Calculated properties

Compound & Space group & System & Theory & Remark & Result \\
\hline
Ni$_3$Co$_2$Fe$_3$Mn$_2$ & Pm & - & DFT-HSE06 & - & near-Fermi-level density of states (DOS, window half-width ≈ 0.4 eV) 0.362 states/eV per atom; spin polarisation near the Fermi level -43.35 %; maximum site-projected spin moment 3.674 Bohr magnetons \\
Heusler InAu$_2$Hf & - & - & optB88-vdW & - & near-Fermi-level density of states (DOS, window half-width ≈ 0.4 eV) 0.335 states/eV per atom \\
AuSb$_3$Se$_3$ & P2$_1$/m & - & OFR2 & - & near-Fermi-level density of states (DOS, window half-width ≈ 0.4 eV) 0.353 states/eV per atom \\
In$_5$ZnPd$_6$ & C2/m & Li$_{Pd}$ (next to 7 In, 6 Pd and 1 Zn), sublattice concentration 1/12 & DFT-HSE06 & - & near-Fermi-level density of states (DOS, window half-width ≈ 0.4 eV) 0.258 states/eV per atom \\
LaAu9Zn3 & P-1 & neutral Zn-on-Au antisite (12-fold site), 26-atom cell & DFT-HSE06 & - & near-Fermi-level density of states (DOS, window half-width ≈ 0.4 eV) 0.298 states/eV per atom \\
Cu$_6$CaO$_8$ & Fm$\bar{3}$m & V$_{O}^{0}$, supercell of 30 atoms & DFT-r2SCAN & - & near-Fermi-level density of states (DOS, window half-width ≈ 0.4 eV) 0.453 states/eV per atom \\
Cu$_3$Rh$_3$S$_8$ & R$\bar{3}$m & Rh$_{Cu}^{0}$ (4-fold site), supercell of 28 atoms & r2SCAN+D3(BJ)+SOC & - & near-Fermi-level density of states (DOS, window half-width ≈ 0.4 eV) 0.555 states/eV per atom \\
Al$_4$GaAg$_3$Ba$_2$ & P$\bar{4}$m2 & Cu$_{Ag}$ (5-fold site), 16.7% Cu-doped & DFT-r2SCAN & doubtful: the cells may differ in a second way, such as a distortion that only some of them made, so their differences needn't come from the stated change & near-Fermi-level density of states (DOS, window half-width ≈ 0.4 eV) 0.522 states/eV per atom \\
Hf2CS & R3m & N substituting for S, 6.25% N & OFR2 & - & near-Fermi-level density of states (DOS, window half-width ≈ 0.4 eV) 0.112 states/eV per atom \\
Cd$_5$Au$_3$ & C2/c & Zn$_{Cd}$ (6-fold site), sublattice concentration 1/20 & DFT-PBEsol & - & near-Fermi-level density of states (DOS, window half-width ≈ 0.4 eV) 0.214 states/eV per atom \\
Hf2MoZn2 & Cmmm & W substituting for Mo, 1 in 7 & DFT-PBEsol & - & near-Fermi-level density of states (DOS, window half-width ≈ 0.4 eV) 0.761 states/eV per atom \\
Ag7Cu2 & C2/m & neutral Cu-on-Ag antisite (site 2 of 4), 27-atom cell & DFT-r2SCAN & doubtful & near-Fermi-level density of states (DOS, window half-width ≈ 0.4 eV) 0.250 states/eV per atom \\